Computed values

- NaCeP₂O₇ (space group Pnma): r²SCAN+U separation of the two highest valence bands in the VBM spin channel 0.00 eV, separation of the valence-band edges of the two spin channels 2.36 eV